* interstitial H in a stack of monoclinic ZrO2(010) between TiN(001) electrodes with 5.5 more O per nm², 3.3 Å inside the electrode from interface 1, 9.2×10¹³ per cm²: DFT (r2SCAN) (remark: one site in one model; only metastable here) minimum bond length at the H atom (H–Ti bond) 1.75 Å, charge state of the H atom by Bader charge partitioning -0.40 e